Calculated properties

| Compound | System | Functional | EA [eV] |
|---|---|---|---|
| AsBiSeTe2 | two-dimensional (2D) nanosheet, in the BiSbSeTe2 lattice | HSE06 | 4.75 |